r²SCAN run on a-InGaZnO (In:Ga:Zn = 1:3:6), O atom (bonded to 2 Ga and 2 Zn; to 2 Ga and 1 Zn without the defect; 2.85 Å from the defect) at interstitial H (charge -1; as H on metal; nearest metals Zn at 1.6 Å, Zn at 1.9 Å, Zn at 2.7 Å, Ga at 2.9 Å and Zn at 3.3 Å) (remark: not checked against measurements; a learned potential made the glass; usually not the lowest form at this charge; includes a lasting rearrangement of the glass; without the cell's charged background, about 0.2 eV higher per unit of positive charge; with the core hole its sign may differ) finished: O 1s XPS binding energy shift (initial-state approximation) referenced to the mean of all O sites in the defect-free film = 0.17 eV, O 1s binding energy shift in the initial-state approximation, relative to the same atom without the defect = 0.29 eV
transition-state theory with Eckart tunneling on CCSD(T)//ωB97X-D3(BJ) run on gas-phase reaction of RhCl₃ with Cl₂ giving the oxidative-addition product RhCl₅ (remark: the same calculation in ωB97M-V missed its lab check on rates; a ground state's spin is unsure; a large T1 diagnostic; part of the path wasn't followed, so the barrier may be higher; needs a change of spin, so may be far slower; another path, which needs no crossing of spins, may set the rate; may be far slower at low pressure; its basis overbinds saddles with such heavy atoms, so the barrier is probably too low) finished: log10 of the high-pressure rate constant k_∞ (cm³ molecule⁻¹ s⁻¹) on the triplet potential energy surface at T = 100 °C = -18.7, log10 of the high-pressure rate constant k_∞ (cm³ molecule⁻¹ s⁻¹) on the triplet potential energy surface at T = 200 °C = -17.5, log10 of the high-pressure rate constant k_∞ (cm³ molecule⁻¹ s⁻¹) on the triplet potential energy surface at T = 300 °C = -16.7, log10 of the high-pressure rate constant k_∞ (cm³ molecule⁻¹ s⁻¹) on the triplet potential energy surface at T = 400 °C = -16.1
r²SCAN run on boron diffusion along the Σ=5 (001) twist boundary of face-centred cubic Rh (remark: this method missed its lab check; may depend on the cell's width) finished: ΔE_seg (reference: most stable solute site in bulk Rh, negative = segregation favored) = -0.95 eV
HSE06 + one-dimensional multiphonon theory run on monoclinic hafnium dioxide (space group P2₁/c, no. 14), Sr-for-Hf substitution next to a vacant O site, on the O site with 3 Hf neighbours at a mean 2.08 Å, net spin 0 μB at charge +2 and 1 μB at charge +1, in a metastable form at charge +1 (remark: one charge is never the lowest (negative U); the carrier changes its orbital on the way; from an extrapolated curve; other routes probably dominate; such values missed their lab check badly, and real capture can be far faster) finished: direct multiphonon electron capture cross-section at 300 K, charge state +2 = 3.5e-15 cm², direct multiphonon electron capture cross-section at 150 K, charge state +2 = 4e-15 cm², direct multiphonon electron capture cross-section at 450 K, charge state +2 = 3.2e-15 cm², nonradiative electron capture coefficient at 300 K, direct multiphonon emission, for a center initially in charge state +2 = 3.2e-08 cm³/s, activation energy of the electron capture cross-section near 300 K, charge state +2 = 0.00 eV
r2SCAN+rVV10 run on a single Ti adatom on bare GaAs(110) (remark: functionals disagree on its spin) finished: nearest Ga neighbor distance in the transition-state geometry of the most favorable hop = 2.51 Å, saddle-point height over the outermost atom of the clean surface, lowest-energy hopping path = 0.13 Å, Bader partial charge at the lowest-barrier hop's transition state = 1.15 e, abs(m_s) of the adatom from Hirshfeld partitioning, saddle point of the lowest-barrier hop = 1.71 μB
HSE06-D3(BJ)//r2SCAN+rVV10 with a CCSD(T) cluster correction run on low-cristobalite SiO₂(101) carrying 4.9 single (Q³) SiOH groups per 100 Å², reaction O-SiF3* + H2O → O-SiF2(OH)* + HF (co-reactant's ligand exchange; following O-H* + SiF4 → O-SiF3* + HF; the grafted Si is bonded to one O of the surface), 1.63 nm² cell (remark: not checked against measurements) finished: reactant E_ad (negative for exothermic adsorption) = -0.73 eV, reaction energy with reactants and products at infinite separation = 0.15 eV, reaction energy from isolated reactants to adsorbed products (before desorption) = -0.46 eV, energy cost of releasing the product molecule from the surface into the gas phase = 0.61 eV
ωB97M-V/SMD//B3LYP-D4 with no outer waters and a literature proton hydration energy run on dissociation of aqueous [Hg(C₂O₄)(H₂O)₃] into [Hg(C₂O₄)(OH)(H₂O)]⁻, H⁺ and H₂O, ligand, in any protonation state: oxalate (remark: this method missed its lab check; the method's mean absolute error on like measurements is 4.1 log units) finished: acid ionization constant (pK_a) at 25 °C = 0.2, standard-state reaction Gibbs free energy (25 °C) = 1.3 kJ mol⁻¹
HSE06 run on AlGaSb₂ (space group P-4m2, no. 115), Fe at an interstitial site, an ordered alloy (remark: this charge state isn't settled) finished: nearest-neighbour Fe–Ga distance, charge state +1 = 2.64 Å
HISS + one-dimensional multiphonon theory with HSE06 coupling run on β-gallia (space group C2/m, no. 12), N-for-O substitution next to H at an interstitial site, on the O site with 3 Ga neighbours at a mean 1.87 Å, net spin 1 μB at charge +1 and 0 μB at charge 0, in a metastable form at charge 0 (remark: one charge is never the lowest (negative U); the host also self-traps holes; such values missed their lab check badly, and real capture can be far faster) finished: σ_p(T = 300 K) for direct multiphonon capture of a hole at a defect of charge 0 = 1.4e-24 cm²
HSE06-D3(BJ)//r2SCAN+rVV10 run on adsorbate-free Ge(001)-(2×1), reaction Si2H6(g) → Si2H5* + H* (dissociative adsorption; Si2H5 goes to the P atom and H to the Ge atom) at the two atoms of one dimer (bare Ge and bare P), 2.56 nm² cell (remark: not checked against measurements; its electronic state is in doubt) finished: pre-reaction adsorption energy, negative when bound = -0.71 eV, E(product) − E(separated reactants) = -1.78 eV
PBEsol ΔSCF on r2SCAN+rVV10 geometries run on amorphous Al₂O₃ with 7.2 OH groups/nm², Cl atom (bonded to Mo) of intact adsorbed MoCl5, coverage 0.90 per nm² (remark: its lab check passed, but had no case like this; one small patch, and a learned potential made the glass; the surface is metastable, as it has a lower form; less sure, as electrons probably drifted into a level that the hole pulls down) finished: Cl 2p3/2 BE (vs. E_vac of the adsorbate-free surface, one-point calibration to experiment) = 204.22 eV
r2SCAN molecular dynamics run on aluminum arsenide (space group F-43m, no. 216), recoiling As atom, bonded to 4 Al, 144-atom cell at 0 K, kicked along [1 0.08 0.09], 55° from pointing at a bonded neighbour, on a line that passes 1.5 Å from the Al atom 4.5 Å ahead, one trajectory after a recoil of 14.3 eV finished: distance between the recoiling atom and its original site 6.74 fs into the recoil = 0.41 Å, distance between the recoiling atom and its original site 8.65 fs into the recoil = 0.52 Å, distance between the recoiling atom and its original site 12.59 fs into the recoil = 0.74 Å, distance between the recoiling atom and its original site 18.9 fs into the recoil = 1.07 Å, distance between the recoiling atom and its original site 28.21 fs into the recoil = 1.51 Å, distance between the recoiling atom and its original site 41.62 fs into the recoil = 2.07 Å
PBEsol on HSE06 geometries run on amorphous Al₂O₃ on an amorphous In₃GaZn₂O₈ substrate, O vacancy with added 2 H (charge +4; 2.3 Å into the amorphous In3GaZn2O8 from the interface; nearest its centre are In at 1.6 Å, O at 2.1 Å and O at 2.1 Å) in a stack (remark: atoms' shifts narrowly missed their lab check; one small model of the interface; includes a wider rearrangement of the stack; an unsure alignment; the passivant doesn't stay bonded at the defect; the defect has rebonded away from its first site) finished: defect-induced In 3d BE shift in the initial-state approximation (one atom, 1.6 Å from the defect center) = 0.66 eV, defect-induced O 1s XPS binding energy shift in the initial-state approximation for the one atom of the lower-valued of 2 types located 2.1 Å from the center of the defect = 1.14 eV, initial-state O 1s core-electron binding energy shift (ΔCEBE) induced by the defect on one atom lying 2.1 Å from its centre, the higher in value of 2 classes at that radius = 2.20 eV, defect-induced In 3d BE shift in the initial-state approximation (one atom, 2.4 Å from the defect center) = 0.43 eV, change in O 1s binding energy on introducing the defect (initial-state model, single-atom value, 3rd highest among 3 kinds of site 2.9 Å from the defect centre) = 0.30 eV, defect-induced initial-state O 1s binding-energy shift for one atom 2.9 Å from the defect center (2nd highest value among 3 site types at that distance) = 0.49 eV
HSE06 run on c-boron nitride, vacant B site, net spin 2 μB at charge -1 and 1 μB at charge -2 (remark: such energies were too low in their lab check) finished: vertical optical emission energy, conduction band to defect, charge -1 before capture = 2.42 eV, vertical photoionization energy for electron emission from charge state -2 = 3.39 eV, vertical photoluminescence energy for hole capture at charge -2 = 2.40 eV, vertical optical ionization energy, hole to the valence band, initial charge state -1 = 3.37 eV
HSE06 run on an O vacancy with 2 N in place of 2 O beside it near the interface of amorphous SiO2 on amorphous InGaZnO4 (model 2), 2.3 Å into the amorphous InGaZnO4 from interface 1 (remark: one site in one model; the glass itself may hold the carrier; involves a charge at which two N have bonded as N2 or its anion; the defect moves or rebonds away from this site; an unsure charge correction; its depth differs with its charge; this method missed its lab check) finished: +6/+5 trap level above the valence band edge of amorphous InGaZnO₄ = 2.31 eV
HSE06+D3(BJ) run on O vacancy near the interface of an amorphous Al₂O₃ layer on a MoS₂ monolayer, 2.1 Å into the amorphous Al2O3 from interface 1, at a site bonded to 3 Al (remark: one site in one model; a metastable level; not converged with the cell's size; this method missed its lab check) finished: trap energy above the valence band of 1L MoS₂, +1/0 transition = 1.66 eV, (+1/0) thermodynamic charge transition level referenced to the conduction-band minimum of monolayer MoS₂, positive downward = 0.46 eV, +1/0 trap level above the valence band edge of amorphous Al₂O₃ = 2.29 eV, trap level (+1/0) below E_C of a-Al₂O₃ = 3.14 eV
rev-vdW-DF2 run on subsurface interstitial H under the Ru(10-11) surface, the most weakly bound atom of an adsorbed layer of 10.6 H atoms/nm² (7 per cell), with the others left on the surface, most stable site up to 2.15 Å deep finished: lowest of the three H normal-mode frequencies in a rigid host = 885 cm-1, middle of three vibrational eigenfrequencies with only the H atom free to move = 970 cm-1, ν_max(H) (highest of 3 modes, fixed host) = 1049 cm-1
HSE06 on r2SCAN geometries run on amorphous In-Zn-O with In:Zn = 1:1, O atom (bonded to 3 In and 1 Zn at 2.06 to 2.22 Å), defect-free, quenched sample 6 (remark: such values missed their lab check; a learned potential made the glass) finished: electric quadrupole coupling constant C_Q of the O-17 nucleus = -1.76 MHz
harmonic transition-state theory on RPBE//rev-vdW-DF2 run on MoCl₄* + SiI₃* -> MoCl₃* + SiClI₃* on Si-terminated Mo₅Si₃ (110) (remark: close to its periodic image, so may depend on the cell's size; the barrier may be far too high, as the path may not begin at the reactant's lowest pose; the path may not begin at the reactant's pose; only an estimate, as no saddle converged; further bonds break past the saddle) finished: lg(k_rev/s⁻¹) at 300 °C, site-normalised, unit coverages = -12.2
r2SCAN+rVV10 + spin-orbit coupling run on B interstitial inside the layer of free-standing monolayer 1T-SnS₂ (remark: such values missed their lab check) finished: (2+/+) thermodynamic transition level above the valence band edge = -0.21 eV, (2+/+) thermodynamic transition level below the conduction band edge = 2.16 eV, ε(+2/+1) vs. vacuum = -7.32 eV
RPBE ΔSCF on r2SCAN+rVV10 geometries run on Ir(111)-(2×2) with 0.25 ML of O in fcc sites, surface Ir atom (bonded to 9 Ir, and to F of the adsorbate; 1.2 Å below the adsorbate-free surface's top heavy atom; one of 2 alike) beside intact adsorbed TiF4, coverage 0.98 per nm² (remark: its lab check passed, but had no case like this; partly dissociated, with a bond stretched by over 18%; a bond of the surface opens) finished: Ir 4f7/2 core-level binding energy (CLBE, Fermi-level reference, aligned to one measured peak) = 60.59 eV, Ir 4f7/2 BE shift from the substrate signal = -0.21 eV
r2SCAN+rVV10 run on H-covered AlN(0001)-2×2 with N adatoms, neutral As atom on N's site, 1.00 nm² cell finished: mean length of the As atom's bonds to the host (in the sixth atomic layer) = 2.38 Å
DD-RSH-CAM run on Al₈As₇Sb (space group F-43m, no. 216), W-for-Al substitution, an ordered alloy, on the 16e site with 3 As + 1 Sb neighbours at a mean 2.49 Å finished: most positive thermodynamically stable charge state = 1 e
LAK on r2SCAN geometries run on amorphous In-Zn-O with In:Zn = 1:3, Zn atom (bonded to 3 O; to 4 O without the defect; 1.89 Å from the defect) at an O vacancy holding one H (charge -1; as H on metal; the missing O was bonded to 1 In and 3 Zn; nearest metals In at 1.5 Å, Zn at 1.8 Å, Zn at 1.9 Å, Zn at 2.2 Å and In at 3.3 Å) (remark: such values missed their lab check; a learned potential made the glass; it may ionize in a larger cell; metals trap two of the electrons, and in HSE06 such forms are almost never as stable as charge +1) finished: ⁶⁷Zn quadrupolar coupling constant C_Q = 17.9 MHz
BEEF-vdW on rev-vdW-DF2 geometries run on clean TiO₂ anatase (101), ordered monolayer of the phosphonic acid C6H6F9O3P (R-PO(OH)2 → RPO3H* + H*, R = 1H,1H,2H,2H-perfluorohexyl, H* on a surface anion), 2.07 molecules per nm², 2 per cell (remark: not checked against measurements) finished: SAM formation energy per molecule vs the unfunctionalized surface and gas-phase precursor (negative if exothermic) = -2.10 eV
r²SCAN run on near-interfacial S_Si defect with H incorporated in Si₃N₄-on-Si(001), 3.3 Å into the Si from interface 1 (remark: one site in one model; not checked against measurements) finished: binding energy ΔE_b at E_F − E_V(Si) = 0 (reference: H interstitial 8.5 Å into the Si, positive for a bound state) = 0.70 eV, binding energy E_B (reference: H interstitial 8.5 Å into the Si, E_F = (E_C + E_V)/2 in Si, positive means bound) = 1.45 eV
PBEsol ΔSCF on r2SCAN+rVV10 geometries run on bare W(110) slab, O atom (bonded to H and S) of intact adsorbed MeSO3H, coverage 0.88 per nm² (remark: its lab check passed, but had no case like this; at best metastable, as a reacted form is lower) finished: O 1s core-level binding energy (CLBE, Fermi-level reference, aligned to one measured peak) = 533.17 eV
r²SCAN run on amorphous InGaZnO₄ generated with a cooling rate of 3 K/ps, O atom (bonded to 1 In, 1 Ga and 2 Zn at 1.85 to 2.17 Å), defect-free, quenched sample 6 (remark: such values missed their lab check; a learned potential made the glass) finished: electric quadrupole coupling constant C_Q of the O-17 nucleus = 4.47 MHz, EFG asymmetry parameter η = 0.38
HSE06 on r2SCAN geometries run on InGaZnO₄:Ce (R3m, 11.1% substitution on the In site, [Ce] = 1.4×10²¹ cm⁻³), crystal with Ga and Zn in separate layers, periodic array of neutral dopants, at the undoped r2SCAN lattice, no spin-orbit coupling (remark: not checked against measurements) finished: calculated band gap E_g of the undoped host = 2.995 eV
DD-PBE0 run on interstitial H in amorphous In-Sn-Zn oxide (In:Sn:Zn = 1:1:1), mean over sites, Fermi level at the conduction band minimum, against ½H2 (remark: a learned potential made the glass; not checked against measurements) finished: defect formation energy E^f[X^q] for q = +1 = -0.71 eV, formation energy E_form at net charge -1, using only hydride-type structures at net charge -1 = 1.11 eV
r²SCAN run on amorphous In-Zn-O with In:Zn = 2:1, O atom (bonded to 2 In and 2 Zn; 2.84 Å from the defect) at an O vacancy holding two H (charge 0; as two H on metals; the missing O was bonded to 1 In and 2 Zn; nearest metals Zn at 2.0 Å, In at 2.1 Å, Zn at 2.3 Å, In at 3.4 Å and In at 3.4 Å) (remark: not checked against measurements; a learned potential made the glass; with the core hole its sign may differ) finished: O 1s XPS binding energy shift (initial-state approximation) referenced to the mean of all O sites in the defect-free film = 0.05 eV, O 1s binding energy shift in the initial-state approximation, relative to the same atom without the defect = 0.02 eV
PBEsol on HSE06 geometries run on 4H-silicon carbide, Mg-for-Si substitution next to a Sc-for-Si substitution, 4H polytype, charge +1, spin 2, on the hexagonal site of Si and the quasi-cubic site of Si, about Cs symmetry, nucleus: Sc with 5 C at 2.09 to 2.87 Å, part of the defect, 2.16 Å from the atom with the most spin (remark: not checked against measurements; the ground state is unsure; not a gapped ground state in this method; the sign means little, as η is near 1) finished: scandium-45 quadrupole coupling constant (QCC) = 16.2 MHz